According to DD-RSH-CAM, a substitutional fluorine impurity at the carbon site (FC) in 4H-SiC (on the 2b site with 4 Si neighbours at a mean 1.88 Å) has a shortest F–Si bond length, q = -1 of 1.61 angstrom and a displacement of F from the lattice site in charge state -1 of 0.87 angstrom.